Computed values

With r2SCAN, we obtain for monoclinic Ag₄Hg₂Sn₂SeS₃Te₄ (Cm) (remark: doubtful: it includes the strain energy of another functional's geometry) an E_mix (ref. Ag₂HgSnSe₂Te₂ and Ag₂HgSnS₂Te₂, both Fmm2) of 0.025 meV atom⁻¹. Calculations on monoclinic Ag₂HgSnSeSTe₂ (Cm) with r2SCAN (remark: doubtful: it includes the strain energy of another functional's geometry) yield an E_mix (ref. Ag₂HgSnSe₂Te₂ and Ag₂HgSnS₂Te₂, both Fmm2) of -1.067 meV atom⁻¹.